GaCdY (P6₃mc, no. 186) (under an applied pressure of 4 GPa) was studied in HSE06, where its V/N equals 21 Å3/atom.